TmAl₂Ge₂ (No. 164); r2SCAN; volume per atom: 20 A^3/atom
ordered InSb₀.₇₅As₀.₂₅ (No. 121); r2SCAN+rVV10; volume per atom: 33 A^3/atom
Mn₃Ir₅ (No. 65); r2SCAN; volume per atom: 14 A^3/atom
antiperovskite Ni₃ZnC; PBEsol; volume per atom: 10 A^3/atom
Tl₂TiS₄ (No. 61); r2SCAN; volume per atom: 25 A^3/atom
MgGa₂GeN₄ (No. 31); r2SCAN; volume per atom: 12 A^3/atom
MoPd7 (C2/m); r2SCAN; volume per atom: 15 A^3/atom
AuPO₄ (No. 15); r2SCAN+rVV10; volume per atom: 13 A^3/atom
Mo4N3 (Imm2); r2SCAN; volume per atom: 11 A^3/atom
V₆SiC₃ (No. 11); r2SCAN; volume per atom: 11 A^3/atom
PtAu7 (Fm-3m); r2SCAN; volume per atom: 17 A^3/atom
Sr2Ti3O8 (Cmmm); r2SCAN; volume per atom: 12 A^3/atom
ordered In₀.₄Ga₀.₆ (No. 166); r2SCAN; volume per atom: 21 A^3/atom
SrGd2Se4 (I-42d); r2SCAN; volume per atom: 26 A^3/atom
BiTeI (P3m1); r2SCAN+D4; volume per atom: 39 A^3/atom
Mg₃GaN (No. 221); r2SCAN; volume per atom: 15 A^3/atom